Calculated properties

Calculations on C3Li3N9Th (R-3m, rhombohedral) with r²SCAN yield a formation energy per atom of -0.6 eV/atom.

With HSE06, we obtain for CaCu2O2 (I41/amd) a computed E_gap of 2.8 eV.